First-principles data

When Pb3SnTi2O9 [Cmmm] is calculated with DFT-PBEsol (remark: doubtful), the hole conductivity effective mass (directional harmonic mean) is 0.489 m_0.

When GeSi4C5 [I-4] (-3% uniaxial strain along [110]) is calculated with DFT (LDA), the hole conductivity effective mass (directional harmonic mean) is 0.508 m_0, the energy difference ΔE with respect to the unstrained lattice is 12.08 meV per atom and the stress along the uniaxial loading direction (positive for tension) is -12.37 GPa.

We ran DFT-PBEsol on In2GaAlS6 [P-6m2, hexagonal] and found that its hole conductivity effective mass (directional harmonic mean) is 0.790 m_0, its modulus of rigidity (Hill average) is 30.07 GPa, its VRH Young's modulus is 80.47 GPa, its C11 is 117.0 GPa and its C12 is 82.74 GPa.

We ran DFT-PBEsol on Zn6MoWN8 [Pm, monoclinic] (+1.5% equibiaxial strain in (010)) and found that its hole conductivity effective mass (directional harmonic mean) is 1.427 m_0, its energy difference ΔE with respect to the unstrained lattice is 4.149 meV per atom and its mean in-plane stress σ_∥ (positive = tensile) is 3.791 GPa.

We ran DFT-PBE on ordered Cd0.5Zn0.5Te [P3m1, trigonal] and found that its hole conductivity effective mass (directional harmonic mean) is 0.182 m_0.

We ran r2SCAN+rVV10 on ordered InSe0.5S0.5 [P-6m2, hexagonal] (-1% equibiaxial strain in (0001)) and found that its hole conductivity effective mass (directional harmonic mean) is 0.303 m_0, its energy difference ΔE with respect to the unstrained lattice is 1.608 meV per atom and its mean in-plane stress σ_∥ (positive = tensile) is -0.928 GPa.

When GeF2 [Pnma, orthorhombic] (+3% uniaxial strain parallel to [010]) is calculated with GLLB-SC (remark: doubtful), the hole conductivity effective mass (directional harmonic mean) is 3.419 m_0.

We ran AM05 on BaSrHf2O6 [P4/mmm, tetragonal] (+1% uniaxial strain parallel to [001]) (remark: doubtful) and found that its hole conductivity effective mass (directional harmonic mean) is 1.204 m_0.

When Al3PAs2 [Imm2, orthorhombic] (-0.5% uniaxial strain parallel to [010]) is calculated with PBE+D3, the hole conductivity effective mass (directional harmonic mean) is 0.274 m_0.

We ran DFT-PBEsol on SrBaHfSnO6 [P4/mmm, tetragonal] and found that its hole conductivity effective mass (directional harmonic mean) is 1.579 m_0.

When monoclinic CsH2PO4 [P2_1/m, monoclinic] (+1.5% equibiaxial strain in (001)) is calculated with DFT-PBE (remark: doubtful), the hole conductivity effective mass (directional harmonic mean) is 5.656 m_0.

When Y2GeSiO7 [Cm, monoclinic] is calculated with DFT-r2SCAN (remark: doubtful), the hole conductivity effective mass (directional harmonic mean) is 3.040 m_0.

When Cs2Pb2Cl3Br3 [P-4m2] (at 2 GPa) is calculated with PBE+D3, the hole conductivity effective mass (directional harmonic mean) is 0.107 m_0.

When Y2Sc5AlN8 [C222, orthorhombic] is calculated with DFT-r2SCAN, the hole conductivity effective mass (directional harmonic mean) is 0.359 m_0.

When PdP2 [C2/c, monoclinic] ((001)-plane biaxial strain: +1.5%, cell clamped out of plane) is calculated with DFT (LDA), the hole conductivity effective mass (directional harmonic mean) is 0.781 m_0, the energy difference ΔE with respect to the unstrained lattice is 7.047 meV per atom and the mean in-plane stress σ_∥ (positive = tensile) is 4.495 GPa.

We ran SCAN on Cs2PdF6 [Fm-3m, cubic] (+2% uniaxial strain parallel to [111]) (remark: doubtful) and found that its hole conductivity effective mass (directional harmonic mean) is 5.364 m_0.

We ran DFT-PBE on a sheet of ordered HfSe1.5S0.5 (uniaxial strain of -1.6% parallel to the shortest primitive vector) and found that its hole conductivity effective mass (directional harmonic mean) is 0.183 m_0, its energy difference ΔE with respect to the unstrained lattice is 2.440 meV per atom and its in-plane uniaxial stress (+ tensile, − compressive) is -1.188 N/m.

We ran DFT-PBE on ordered Cd0.25Zn0.75O [Pm, monoclinic] (-3% equibiaxial strain in (001)) (remark: doubtful: the gap is so narrow that the bands may be inverted) and found that its hole conductivity effective mass (directional harmonic mean) is 0.218 m_0.

We ran DFT (LDA) on AlCl3 [C2/m, monoclinic] (at p = 2 GPa) and found that its hole conductivity effective mass (directional harmonic mean) is 1.327 m_0.

When InGa3Al2As6 [P3m1, trigonal] is calculated with DFT-r2SCAN, the hole conductivity effective mass (directional harmonic mean) is 0.220 m_0.

We ran DFT (LDA) on K3TaNb2O9 [P4mm, tetragonal] and found that its hole conductivity effective mass (directional harmonic mean) is 1.642 m_0.

When InPb2NbO6 [P4/mmm, tetragonal] is calculated with DFT-r2SCAN (remark: doubtful), the hole conductivity effective mass (directional harmonic mean) is 0.675 m_0.

We ran DFT-PBEsol on Sc3C2Br [P-3m1, trigonal] (remark: doubtful) and found that its hole conductivity effective mass (directional harmonic mean) is 0.641 m_0.

When a sheet of NbMo2ReS8 (biaxially strained in plane by +1%) is calculated with DFT-PBEsol, the hole conductivity effective mass (directional harmonic mean) is 2.878 m_0, the energy difference ΔE with respect to the unstrained lattice is 2.624 meV per atom and the mean normal membrane stress (tension positive) is 1.632 N/m.

We ran DFT-PBEsol on YSi2NbO8 [I-4, tetragonal] and found that its hole conductivity effective mass (directional harmonic mean) is 1.501 m_0.

When a sheet of Hf2SnS3Se3 (+3% biaxial strain in its plane) is calculated with GLLB-SC, the hole conductivity effective mass (directional harmonic mean) is 0.312 m_0.

When Pb6SiO8 [P6_3mc, hexagonal] is calculated with DFT-PBEsol (remark: doubtful), the hole conductivity effective mass (directional harmonic mean) is 2.593 m_0.

When Ba2YTaO6 [P4/mmm, tetragonal] (-2% uniaxial strain parallel to [110]) is calculated with DFT-PBEsol (remark: doubtful), the hole conductivity effective mass (directional harmonic mean) is 0.702 m_0.

When Ba2TiZrO6 [P4/mmm, tetragonal] (ε = +2% along [100], all other strain components zero) is calculated with LAK, the hole conductivity effective mass (directional harmonic mean) is 1.405 m_0.

When LaNbO4 [Pmc2_1, orthorhombic] is calculated with DFT-PBEsol, the hole conductivity effective mass (directional harmonic mean) is 1.298 m_0.

When ordered Hf0.5Ti0.5O2 [Cm, monoclinic] (+2% equibiaxial strain in (010)) is calculated with DFT-PBE (remark: doubtful), the hole conductivity effective mass (directional harmonic mean) is 4.219 m_0.

When defect chalcopyrite ZnGa2S4 (+0.5% uniaxial strain parallel to [100]) is calculated with DFT-r2SCAN, the hole conductivity effective mass (directional harmonic mean) is 0.492 m_0, the energy difference ΔE with respect to the unstrained lattice is 0.059 meV per atom and the stress along the uniaxial loading direction (positive for tension) is 0.251 GPa.